{"formula": "4H-SiC", "case": "(Mg_Si–Ga_Si) defect complex, 4H polytype, charge 0, spin 3/2, on the hexagonal site of Si and the quasi-cubic site of Si, about Cs symmetry, nucleus: Si with 4 C at 1.86 to 1.88 Å, 3.89 Å from the atom with the most spin, mean of 2 alike", "xc": "HSE06", "remark": "the isotropic part lacks core polarization", "²⁹Si isotropic hf coupling (Axx + Ayy + Azz)/3 [MHz]": 9.12, "anisotropic ²⁹Si hyperfine constant b (A∥ = a + 2b) [MHz]": -0.37}